Calculated properties

| crystal | case | method | remark | on-site force constant of Br (softest direction) [eV/Å²] | on-site force constant of Br (intermediate direction) [eV/Å²] | on-site force constant of Br (stiffest direction) [eV/Å²] |
|---|---|---|---|---|---|---|
| diamond cubic Si | Br_Si defect, charge +1 | PBEsol | rough, as its electronic state depends on the k-points | 1.8 | 1.8 | 2.3 |